DFT results

formula, symmetry, theory, electronic DOS in a window of about ±0.4 eV centered on the Fermi energy [states/eV per atom]
TaNb2MoSe8, Pmm2, vdW-DF2, 0.639